With HSE06, we obtain for a substitutional Ta impurity in diamond cubic elemental silicon (Fd-3m, No. 227) (charge -1, spin 1, about Td symmetry, nucleus: Si with 4 Si at 2.36 Å, 8.05 Å from the atom with the most spin, mean of 24 alike) (remark: the isotropic part lacks core polarization) a Si-29 contact hyperfine constant of -0.86 MHz and a silicon-29 dipolar hyperfine coupling constant (A∥ − A_iso)/2 of -0.03 MHz.